At the r²SCAN+rVV10 level, the reaction CH3* + H* → CH4(g) (recombinative desorption) at two neighbouring rebonded atoms at a step's foot (Si-CH3 and Si-H) on otherwise adsorbate-free Si(001)-(2×1) slab containing rebonded SB steps (4.73 nm² cell) (remark: this method missed its lab check on barriers; a structure isn't fully relaxed; its electronic state is in doubt; the steps were kept buckled, though a level form with spins is lower in some methods) shows an activation energy of 2.86 eV.
At the rev-vdW-DF2//r²SCAN+rVV10 level, the reaction O-Hf(NEt2)3* + NH3 → O-Hf(NH2)(NEt2)2* + HNEt2 (co-reactant's ligand exchange; following O-H* + Hf(NEt2)4 → O-Hf(NEt2)3* + HNEt2; the grafted Hf is bonded to one O and one OH of the surface) on SiO2(101) surface (α-cristobalite) bearing 4.9 OH/nm² as single silanols (1.63 nm² cell) (remark: r2SCAN+rVV10 missed its lab check on barriers; a higher saddle may lie on the way; a lower path may exist) shows an Ea from the adsorbed state of 1.11 eV, a transition state energy with respect to the isolated reactants of 0.46 eV and a reverse activation barrier measured from the adsorbed final state of 0.51 eV.
According to r²SCAN+rVV10, the ligand transfer F* + Zn(CH3)2 → CH3* + ZnF(CH3), which hands CH3 to a top Al atom (originally bonded to 3 O and 3 F) on surface-fluorinated α-Al2O3(0001), 15.3 F nm⁻² (1.37 nm² cell) (remark: this method missed its lab check on barriers; a surface atom is also pulled from its site) has an Ea from the adsorbed state of 1.80 eV, a TS energy relative to separated reactants of 1.50 eV and a reverse reaction barrier with the products still adsorbed of 0.35 eV.
At the rev-vdW-DF2 on r²SCAN+rVV10 geometries level, the reaction Si-N + HF → Si-F + H-N of one molecule with one Si-N bond in a-Si3N4 (at one 1.78 Å bond picked for a low transition state, with the attacked Si bonded to 4 N, and the leaving N to 3 Si at angles of 116° and 125° to the bond) (remark: barely checked against measurements; a learned potential made the glass; probably about 0.2 eV too low, to judge by coupled cluster on molecules; next to no barrier is left with zero-point energy; the attacked bond doesn't fully break) shows an activation energy relative to the molecule's lowest-energy state next to the bond of 0.05 eV.
At the rev-vdW-DF2//r²SCAN+rVV10 level, the etch step (*Ge)(*GeH)(*Si)SiH + HF(g) + HF(g) → (*Ge)(*GeH)(*Si)SiF + HF(g) + H2(g) (HF replacing H, with a second HF as the proton's relay) on Si0.5Ge0.5(100)(2×1) with one H per dimer atom (at a site where one Si atom starts bonded to H at 1.49, Si at 2.36, Ge at 2.40, Ge at 2.45 Å, 1.22 nm² cell) (remark: r2SCAN+rVV10 missed its lab check on barriers; one random arrangement of the alloy) shows an Ea from the adsorbed state of 1.01 eV, a TS energy relative to separated reactants of 0.53 eV and a reverse reaction barrier with the products still adsorbed of 1.91 eV.
According to HSE06-D3(BJ)//r²SCAN+rVV10, the reaction O-H* + TiCl4 → O-TiCl3* + HCl on OH-terminated amorphous HfO2 (6.7 OH nm⁻²) (1.19 nm² cell) (remark: r2SCAN+rVV10 missed its lab check on barriers; includes a surface proton's move; one patch of a glass that a learned potential made; the adsorbed molecule has a nearly broken bond) has an activation barrier relative to the adsorbed state of 0.90 eV.
At the rev-vdW-DF2//r²SCAN+rVV10 level, the reaction O-H* + Ru(EtCp)(dmpd) → O-Ru(dmpd)* + EtCpH (Ru(EtCp)(dmpd) = (2,4-dimethylpentadienyl)(ethylcyclopentadienyl)ruthenium) on Cu2O(100) with 5.6 bridging OH per nm² (a model of copper's native oxide) (1.43 nm² cell) (remark: r2SCAN+rVV10 missed its lab check on barriers; a higher saddle may lie on the way; crowded by its periodic images) shows an activation barrier relative to the adsorbed state of 1.89 eV.